Q: What does r2SCAN+rVV10 give for a 2D form of monoclinic Pt2S10Sn3 in C2/m (1L)?
A: The valence band maximum below the vacuum level is 6.69 eV.

Q: What does DFT (r2SCAN) give for a (1 1 0)-oriented monoclinic Au3Bi2In2 surface in C2/m (d_slab = 12.2 Å)?
A: The density of states within about 0.2 eV of the Fermi energy is 0.387 states/eV per atom.